First-principles data

With r²SCAN, we obtain for Al3GaO4 (space group C2) (-1% (001) biaxial strain) a photon energy at which the absorption coefficient reaches 10 μm⁻¹ of 2.882 eV, a spectral reflectance at 589 nm of 13.92 %, a refractive index n (λ = 589 nm) of 2.190, an extinction coefficient at 589 nm of 0.000, a refractive index n (λ = 193 nm) of 1.922 and an extinction coefficient at 193 nm of 0.635.
With PBEsol, we obtain for CdZn3O4 (space group Cm) an average volume per atom of 12.9 A^3/atom.
With rVV10, we obtain for C6H8As2O4 (space group P2_1/c) a N(E) within ~0.4 eV of E_F of 0.039 states/eV per atom.
With rVV10, we obtain for MgHf3Ir2NiIn2 (space group Amm2) a N(E) within ~0.2 eV of E_F of 0.579 states/eV per atom.